Computed values

| crystal | space group | functional | average volume per atom [A^3/atom] |
|---|---|---|---|
| In2CrTiF8 | P-1 | r2SCAN+U+rVV10 | 14.3 |